DFT results

[SOGGA] tetragonal Al2 Au1 Ba1 Ge1(100) slab (space group I4mm, #107), t_film = 13.3 Å: work function = 3.4 eV
[DFT-PBEsol] NbCoAl (space group Pnma), (010) surface, 3.9 Å film: work function = 4.6 eV
[DFT-r2SCAN] tetragonal Mo1 Ti5 Zn4(110) slab (space group P4/mmm, #123), t_film = 8.9 Å: work function = 4.5 eV
[DFT-PBEsol] tetragonal Cr4 Ga1(110) slab (space group I4/m, #87), t_film = 9.0 Å: work function = 4.0 eV
[DFT-r2SCAN] BaAg4Sb2 (space group P42/mnm), (100) surface, 4.2 Å film: work function = 3.9 eV
[vdW-DF3-opt2] monoclinic In2 Mg1(001) slab (space group C2/c, #15), t_film = 20.6 Å: work function = 4.0 eV
[mBEEF] tetragonal Hf1 Pt2(101) slab (space group I4/mmm, #139), t_film = 12.7 Å: work function = 4.9 eV
[DFT-r2SCAN] Ni6 Sc2 Si1, (100)-oriented film, thickness: approx. 8 Å, indexing: ordered cell, substitution: Pt for outermost Ni: work function = 4.5 eV